First-principles data

r²SCAN predicts that NaMgBO3 [C2/c] has a hole effective mass at 12° from the a axis of 1.1 m_e, a b-axis hole effective mass of 1.3 m_e and a m$_{h}$* (12° from c*) of 18 m_e.
r²SCAN gives Pd$_{5}$Cu$_{4}$Al [P4/mmm] a real part of the dielectric constant at a wavelength of 633 nm of -10 and an imaginary part of the dielectric function at 633 nm of 17.